Simulation summary

MnAu2 (space group I4/mmm), (001) surface, 12.9 Å film by MACE-MPA-0 (machine-learned potential) -> surface energy 1.07 J/m²
SrSi$_{2}$ (001) surface (space group P4$_{3}$32, no. 212), film 6.5 angstroms in thickness by BLYP+D3(BJ) (remark: doubtful: it includes the strain energy of another functional's geometry) -> surface energy 1.20 J/m²
AgNiSn$_{2}$ (10$\bar{1}$0) surface (space group P$\bar{3}$m1, no. 164), film 3.6 angstroms in thickness by WC (remark: doubtful: it includes the strain energy of another functional's geometry) -> surface energy 0.90 J/m²
Mo$_{3}$InSe$_{3}$ (10$\bar{1}$0) surface (space group P6$_{3}$/m, no. 176), film 15.2 angstroms in thickness by GGA-PBE (remark: doubtful: it includes the strain energy of another functional's geometry) -> surface energy 0.01 J/m²
FeCoSi$_{4}$ (001) surface (space group C2/m, no. 12), film 12.9 angstroms in thickness by GGA-PBEsol (remark: doubtful: the reference from which the result counts may be unsound) -> surface energy 2.25 J/m²
CuNbO$_{3}$ (100) surface (space group C2/m, no. 12), film 5.1 angstroms in thickness by GGA-PBE -> surface energy 0.19 J/m²
InAl2BSb4 (space group R3m), (11-20) surface, 4.2 Å film by GGA-PBE (remark: doubtful: it includes the strain energy of another functional's geometry) -> surface energy 0.28 J/m²
MnP-type PtSi (001) surface, film 9.0 angstroms in thickness by r²SCAN -> surface energy 1.62 J/m²
rock-salt LaSb (110) surface, film 4.6 angstroms in thickness by r²SCAN (remark: doubtful: it includes the strain energy of another functional's geometry) -> surface energy 0.87 J/m²
HfTi$_{5}$N$_{6}$ (100) surface (space group C2/m, no. 12), film 4.5 angstroms in thickness by r²SCAN (remark: doubtful: it includes the strain energy of another functional's geometry) -> surface energy 3.10 J/m²
Cd$_{2}$AsCl (11$\bar{2}$0) surface (space group P3m1, no. 156), film 9.0 angstroms in thickness by LDA (remark: doubtful: it includes the strain energy of another functional's geometry) -> surface energy 0.17 J/m²
Nb$_{4}$CoSi (101) surface (space group P4/mcc, no. 124), film 5.8 angstroms in thickness by PET-OMAD-S (machine-learned potential) -> surface energy 2.44 J/m²
Fe$_{2}$CoPt (001) surface (space group Cmcm, no. 63), film 4.1 angstroms in thickness by EAM (force field) -> surface energy 2.32 J/m²
alpha-quartz GeO$_{2}$ (0001) surface, film 7.7 angstroms in thickness by RPBE -> surface energy 0.74 J/m²
2H-ZnSe (10$\bar{1}$0) surface, film 3.5 angstroms in thickness by GGA-PBE (remark: doubtful: it includes the strain energy of another functional's geometry) -> surface energy 0.29 J/m²; vs measured: ZnSe (F-43m): surface energy 0.6 J/m² ((110) face, fracture energy, fracture experiments)
In$_{2}$Sn (010) surface (space group C2/m, no. 12), film 6.7 angstroms in thickness by GGA-PBEsol -> surface energy 0.45 J/m²
BeCdSn2P4 (space group I-4), (100) surface, 14.2 Å film by PBE+D3 (remark: doubtful: it includes the strain energy of another functional's geometry) -> surface energy 1.12 J/m²
GaBAs$_{2}$ (11$\bar{2}$0) surface (space group R3m, no. 160), film 11.2 angstroms in thickness by PBE+D3(BJ) (remark: doubtful: it includes the strain energy of another functional's geometry) -> surface energy 0.70 J/m²
WMoSi$_{4}$ (010) surface (space group P2$_{1}$/m, no. 11), film 9.0 angstroms in thickness by SevenNet-l3i5 (machine-learned potential) -> surface energy 1.57 J/m²
Li$_{2}$ZrMoO$_{6}$ (11$\bar{2}$0) surface (space group R$\bar{3}$, no. 148), film 5.1 angstroms in thickness by vdW-DF2 (remark: doubtful: it includes the strain energy of another functional's geometry) -> surface energy 0.44 J/m²
TiSi (space group Cmmm), (010) surface, 10.5 Å film by r²SCAN -> surface energy 1.20 J/m²
NbAlMo (11$\bar{2}$0) surface (space group P3m1, no. 156), film 6.8 angstroms in thickness by GGA-PBEsol -> surface energy 2.36 J/m²
NbFeSb (110) surface (space group F$\bar{4}$3m, no. 216), film 4.2 angstroms in thickness by GGA-PBEsol -> surface energy 2.09 J/m²
In4GaP5 (space group R3m), (11-20) surface, 8.3 Å film by GGA-PBE -> surface energy 0.56 J/m²
MnNiSeTe (11$\bar{2}$0) surface (space group P3m1, no. 156), film 7.8 angstroms in thickness by r²SCAN (remark: doubtful: it includes the strain energy of another functional's geometry) -> surface energy 0.37 J/m²
rhombohedral InGaAl2P4 (space group R3m), (11-20) surface plane, t_film = 5.9 Å by GGA-PBE (remark: doubtful: it includes the strain energy of another functional's geometry) -> surface energy 0.79 J/m²
TiTaAl$_{4}$ (100) surface (space group P2/m, no. 10), film 12.1 angstroms in thickness by PET-OMat-S (machine-learned potential) -> surface energy 1.65 J/m²
MoCrSi$_{2}$ (001) surface (space group P2$_{1}$, no. 4), film 14.1 angstroms in thickness by GGA-PBE (remark: doubtful: it includes the strain energy of another functional's geometry) -> surface energy 2.21 J/m²
Y$_{2}$O$_{3}$ (0001) surface (space group R$\bar{3}$c, no. 167), film 5.1 angstroms in thickness by optB86b-vdW (remark: doubtful: it includes the strain energy of another functional's geometry) -> surface energy 1.57 J/m²; vs measured: Y2O3 (cubic, Ia-3): mean surface energy 1.66 J/m² (surface enthalpy)
hcp Ir (10$\bar{1}$0) surface, film 14.1 angstroms in thickness by vdW-DF-C09 -> surface energy 3.42 J/m²
wurtzite AlP (10$\bar{1}$0) surface (space group P6$_{3}$mc, no. 186), film 13.4 angstroms in thickness by GGA-PBEsol -> surface energy 0.87 J/m²
w-BN (space group P63mc), (10-10) surface, 13.2 Å film by GGA-PBE (remark: doubtful: it includes the strain energy of another functional's geometry) -> surface energy 1.97 J/m²